First-principles data

- CdPb3Sn2Se4Te2 [C2, #5]: DFT-r2SCAN (remark: doubtful: the cell and its end members may not have kept one structure) excess enthalpy over a mechanical mixture of Immm Pb2SnSe2Te and Immm Cd2SnSe2Te 5.061 meV atom⁻¹
- Cd3PbSn2Se4Te2 [C2, #5]: DFT (LDA) (remark: doubtful: it includes the strain energy of another functional's geometry) excess enthalpy over a mechanical mixture of Immm Pb2SnSe2Te and Immm Cd2SnSe2Te 11.01 meV atom⁻¹